DFT results

GeNSc3 (P4/mbm) by r²SCAN → ε″ (interband, 0.5 eV) 22, ε″ (interband, 0.75 eV) 19, ε″ (interband, 1 eV) 22, ε″ (interband, 1.25 eV) 14, ε″ (interband, 1.5 eV) 13, ε″ (interband, 2 eV) 9.2
Bi2La4SeTe (P2/m) by r2SCAN+rVV10 → ε″ (interband, 0.5 eV) 11, ε″ (interband, 0.75 eV) 4.1, ε″ (interband, 1 eV) 1.8, ε″ (interband, 1.25 eV) 1.2, ε″ (interband, 1.5 eV) 3.0, ε″ (interband, 2 eV) 6.1
BIrLaN (P4/nmm) by r²SCAN → ε″ (interband, 0.5 eV) 5.1, ε″ (interband, 0.75 eV) 9.0, ε″ (interband, 1 eV) 8.4, ε″ (interband, 1.25 eV) 9.0, ε″ (interband, 1.5 eV) 8.6, ε″ (interband, 2 eV) 11
Y3Zr3IrTe2 (P-62m) by r²SCAN → ε″ (interband, 0.5 eV) 56, ε″ (interband, 0.75 eV) 34, ε″ (interband, 1 eV) 33, ε″ (interband, 1.25 eV) 32, ε″ (interband, 1.5 eV) 20, ε″ (interband, 2 eV) 13